Q: What does r²SCAN+rVV10 give for the etch step (*Ge)GeH2Cl + HF(g) → *GeH + GeH2ClF(g) (HF breaking the last Ge-Ge back bond) on hydrogen-terminated germanium (111) with one Ge-H bond per top-layer atom (1.25 nm² cell)?
A: The length of the new Ge-H bond in the product is 1.54 Å.